crystal & space group & system & theory & remark & result \\
\hline
FeCo2B & Pnma & (100)-plane biaxial strain: -0.5% & PBEsol+DMFT & - & largest lasting moment of a d shell in the paramagnet 1.547 μB; largest instantaneous moment of a d shell 2.226 μB; mass enhancement of the quasiparticles 2.464 \\
CaPt2GaPb & P4/nmm & (001)-plane biaxial strain: -0.8% & GGA-PBEsol & - & volume 21 Å³/atom \\
lithium indium oxide & R-3m & - & SevenNet-l3i5 (machine-learned potential) & without LO-TO splitting & top optical phonon 820 cm-1 \\
YLuSb & P4/nmm & - & HSE & - & calculated band gap 0.0 eV \\
Nb5CN4 & R-3m & - & vdW-DF3-opt2 & - & volume 11 Å³/atom \\
LaYSbBi & R3m & +1% uniaxial strain along [11-20] & BEEF-vdW & - & density of states within about 0.2 eV of the Fermi level 0.147 states/eV per atom \\
NiAs-type IrSn & P63/mmc & - & HSEsol & - & calculated band gap 0.0 eV \\
MoRhCo6 & P4/mmm & - & GGA-PBEsol & - & volume 11 Å³/atom \\